r²SCAN+rVV10 gives a free-standing (0001) film of 6 cation layers cut from hexagonal (P-3m1) La2O3 (indexed on a 3.9 × 3.9 × 6.1 Å cell, 2×2 cell, bare, doped with 2 Sr for La and 1 O vacancy per 53 Å² cell, dopants in the middle layers) (remark: not checked against measurements) an average effective coordination number (ECN) of strontium atoms of 5.4, an average bond length d_avg at the Sr site of 2.516 Å, an average q_Bader(Sr) of 1.55 e, a distance between the two closest Sr atoms of 3.84 Å, a minimum distance between Sr and the oxygen vacancy of 2.42 Å and an average bond vector change in regions remote from the dopants of 0.08 Å.